Calculated properties

formula  functional  remark  result
O adatom on Cu(100)  transition-state theory on PBEsol with r²SCAN+rVV10's prefactor  the same calculation in r2SCAN+rVV10 missed its lab check on barriers  rate per path of hopping in the easiest direction (25 °C) 0.040 s⁻¹; rate per path of hopping in the easiest direction (100 °C) 28 s⁻¹; rate per path of hopping in the easiest direction (250 °C) 48000 s⁻¹; rate per path of hopping in the easiest direction (400 °C) 3e+06 s⁻¹
a single Ir adatom on Mo(110) under 3% of biaxial tension  transition-state theory on r²SCAN+rVV10  not checked against measurements  rate per path of hopping in the easiest direction (25 °C) 0.16 s⁻¹; rate per path of hopping in the easiest direction (100 °C) 61 s⁻¹; rate per path of hopping in the easiest direction (250 °C) 53000 s⁻¹; rate per path of hopping in the easiest direction (400 °C) 2.2e+06 s⁻¹
Cu adatom on Ru(0001)  transition-state theory on r²SCAN+rVV10  this method missed its lab check on barriers; the program warned about an electronic state; only a scale, as the barrier is under 3 kT  rate per path of hopping in the easiest direction (250 °C) 1.2e+11 s⁻¹; rate per path of hopping in the easiest direction (400 °C) 2.3e+11 s⁻¹